Computed values

compound; symmetry; system; functional; result
Zn3BeS4; I-42m; bands: hse06, direction: fastest, kelvin: 300, field: 100, length: 50; ensemble Monte Carlo (on r²SCAN's valleys corrected by HSE06); electron mobility parallel to the electric field (Monte Carlo) 370 cm2/V·s
Mg4Pt2Cd; R-3m, No. 166; -; r2SCAN; "rms Fermi velocity 7.54 10⁵ m/s; ω_p,a 5.88 eV; unscreened plasma frequency along b 5.88 eV; ω_p (E ∥ c) 3.91 eV"
Lu6TeO12; R-3; -; HSE06; calculated band gap 4.52 eV
TlBaIO6(0001); P312, No. 149; -; r2SCAN; surface energy per unit area 0.67 J/m²
Li2CaHfF8; I-4, No. 82; -; BSE on r²SCAN; "F K-edge XLD 1.09 Mb; redshift of the first fluorine K-edge peak from the conduction band onset by the Bethe-Salpeter equation 0.8 eV"
rock-salt magnesium sulphide; -; -; HSE06; maximum directional lattice thermal conductivity κ_lat at room temperature (BTE with HSE06 force constants) 15.72 W/(m K)
Ga4GeAs2Se; I-42m, No. 121; -; Boltzmann equation in r²SCAN+rVV10; "off-diagonal share of the lattice thermal conductivity at room temperature from r2SCAN Boltzmann transport 1.31 %; κ_L,max/κ_L,min at room temperature (r2SCAN, BTE) 1.13; r2SCAN BTE phonon thermal conductivity κ_ph in the direction of poorest heat conduction at room temperature 15.57 W/(m K); mean phonon Γ/ω at room temperature (r2SCAN BTE) 0.69 %; average lattice thermal conductivity at room temperature from the Boltzmann transport equation with r2SCAN 16.87 W/(m K)"
Li2CuSb; F-43m, No. 216; -; r2SCAN; bulk elastic modulus 57 GPa
calcite-type aluminium orthoborate; R-3c, No. 167; -; HSE06; calculated band gap 7.95 eV
ZrMn4Ga4Al4; I4/mmm, No. 139; -; r2SCAN; "maximum local magnetic moment 2.79 μ_B; saturation magnetization 0.62 T; abs(P(E_F)) 21 %; energy of the lowest non-ferromagnetic order relative to the ferromagnetic state 44 meV per magnetic atom"
TaNbO5; Pnma, No. 62; -; DD-r²SCANH with spin-orbit coupling; calculated band gap 5.02 eV
Ta4MoC4; I4/m; -; r2SCAN; "middle principal plasma frequency normalised by the highest 1; solar-weighted absorptance of a planar surface 43 %; visible light transmittance of a film 10 nm thick 21 %; plasmonic FOM (−Re ε/Im ε) at 633 nm 0.00; reflectance at 633 nm 55 %; polarization-dependent reflectance difference (633 nm) 6 points"